Calculated properties

r2SCAN+rVV10 shifted to the HSE06 gap run on NpTlSe2F (space group P21/m) finished: calculated E_onset − E_g = 0.19 eV, absorption threshold for vertical transitions at α = 10 μm⁻¹ = 2.65 eV, direct-transition absorption coefficient α(589 nm) = 0.00 per μm, theoretical maximum power conversion efficiency of a 0.5 μm thick solar cell from direct absorption = 16.3 %
r2SCAN + SOC run on low-temperature dimagnesium nickel tetrahydride finished: valence-band spin-splitting energy = 0.00 meV, valence-band spin-splitting constant = 0.00 eV Å, spin-orbit-induced spin splitting in the conduction band = 0.00 meV, CB spin-splitting coefficient α = 0.00 eV Å
DFT-r2SCAN run on SrFeHf2N4 (space group Cmcm) finished: magnetic moment per atom = 0.00 μB per atom
DFT-r2SCAN run on ZrY3N4 (space group Cmmm) finished: elastic stiffness C44 = 140 GPa, elastic stiffness C55 = 150 GPa, elastic stiffness C66 = 141 GPa
r2SCAN+rVV10 shifted to the HSE06 gap run on Bi2ZnMgNa2 (space group Ibam) finished: long-wavelength index of refraction = 3.68, ε_inf = 13.5, refractive index at a wavelength of 589 nm = 4.29, birefringence in the long-wavelength limit = 0.421, birefringence Δn at 589 nm = 0.092, absorption threshold for vertical transitions at α = 1 μm⁻¹ = 0.71 eV
r2SCAN+rVV10 shifted to the HSE06 gap run on C7H8AgN3O4 (space group P-1) finished: absorption threshold for vertical transitions at α = 1 μm⁻¹ = 4.10 eV, calculated E_onset − E_g = 0.08 eV, absorption threshold for vertical transitions at α = 10 μm⁻¹ = 4.12 eV, direct-transition absorption coefficient α(589 nm) = 0.00 per μm, theoretical maximum power conversion efficiency of a 0.5 μm thick solar cell from direct absorption = 0.0 %
DFT-r2SCAN run on Ga2Ca3As4 (space group C2/c) finished: electric field gradient (EFG) V_zz at gallium nuclei = 1.84 ×10²¹ V/m², EFG asymmetry parameter η at the Ga site = 0.82, magnitude of the Ga quadrupole coupling constant = 7.63 MHz, max. NQR freq. (Ga) = 4.22 MHz
DFT-HSE06 run on IrCaKH6 (space group F-43m) finished: calculated minimum direct band gap = 4.61 eV, calculated E_g^SOC = 4.25 eV, calculated minimum direct band gap with spin-orbit coupling = 4.31 eV
DFT-r2SCAN run on SnGaRu2La2 (space group Cm) finished: L* = 77, CIE a* = -3, CIELAB b* = 7, C* = 7
DFT-r2SCAN run on Zr5YN4 (space group C2/m) finished: per-atom electron population of the occupied Y(4d) states = 1.8, DOS-weighted average of E − E_F over occupied Y 4d states = -3.56 eV, per-atom electron population of the occupied Zr(4d) states = 2.6, DOS-weighted average of E − E_F over occupied Zr 4d states = -2.48 eV, per-atom electron population of the occupied N(2p) states = 4.1, DOS-weighted average of E − E_F over occupied N 2p states = -4.70 eV
r2SCAN+rVV10 run on IrPd5Te12 (space group C2/m) finished: electronic density of states N(E_F) with SO coupling = 0.39 per eV per atom
r2SCAN+rVV10 run on Ca4Sb3 (space group Pbam) finished: hole eff. mass (b direction) = 0.63 m_e, a-axis hole effective mass = 1.4 m_e, c-axis hole effective mass = 3.0 m_e
DFT-r2SCAN run on RhScAs (space group P-62m) finished: average net Bader charge per Sc atom = 1.59 e, average net Bader charge per Rh atom = -0.66 e, average net Bader charge per As atom = -0.93 e
r2SCAN+U+rVV10 run on HfVI6 (space group P-31m) finished: volume per atom = 37.6 Å^3/atom
DFT-r2SCAN run on LaMgNiGe2 (space group P4/nmm) finished: mean imaginary dielectric constant ε₂ due to interband transitions at wavelengths of 800 to 2500 nm = 22
r2SCAN shifted to the HSE06 gap run on K2ReO4 (space group C2/m) finished: long-wavelength index of refraction = 1.79, ε_inf = 3.20, refractive index at a wavelength of 589 nm = 1.87, birefringence in the long-wavelength limit = 0.099, birefringence Δn at 589 nm = 0.153, absorption threshold for vertical transitions at α = 1 μm⁻¹ = 2.32 eV
r2SCAN+rVV10 run on BiSrSe3 (space group P212121) finished: conduction-band effective mass = 0.39 m_e
DFT-r2SCAN run on Mg2TiAl5 (space group I4/mmm) finished: elastic stiffness C11 = 155 GPa, elastic stiffness C12 = 53.6 GPa, elastic stiffness C13 = 48.5 GPa, elastic stiffness C33 = 145 GPa, elastic stiffness C44 = 31.8 GPa, elastic stiffness C66 = 86.6 GPa
r2SCAN+rVV10 run on RhBa8P3I4 (space group R-3m) finished: average net Bader charge per Ba atom = 1.31 e, average net Bader charge per Rh atom = -1.61 e, average net Bader charge per P atom = -1.87 e, average net Bader charge per I atom = -0.82 e
DFT-r2SCAN run on ordered Ba0.5Sr0.5Pd (space group Pmc21) finished: L* = 70, CIE a* = 3, CIELAB b* = 0.00, C* = 3
DFT-r2SCAN run on IrRuZrY (space group F-43m) finished: average Bader volume of Y = 13.0 Å^3, average Bader volume of Zr = 13.5 Å^3, average Bader volume of Ru = 22.0 Å^3, average Bader volume of Ir = 25.6 Å^3
DFT-r2SCAN run on AlAg5Pd6 (space group Cmmm) finished: Drude plasma frequency = 5.44 eV, square root of the mean-square Fermi velocity = 9.75 ×10⁵ m/s, λ × ρ_0 = 16.6 ×10⁻¹⁶ Ω m², lowest plasma frequency ω_p = 5.29 eV, Drude plasma energy (maximum over directions) = 5.57 eV, ρ × λ (best axis) = 16.1 ×10⁻¹⁶ Ω m²
DFT-HSE06 run on CeNaKCl6 (space group P-31c) finished: calculated minimum direct band gap = 3.31 eV, calculated E_g^SOC = 3.22 eV
DFT-r2SCAN run on V2Ba2OSe2F2 (space group I4/mmm) finished: B/G = 1.63, longitudinal sound velocity = 4.78 km/s, sound velocity v_T (shear mode) = 2.77 km/s, average sound speed v_avg = 3.08 km/s, Θ_D = 343 K, κ_L,min = 0.80 W/m-K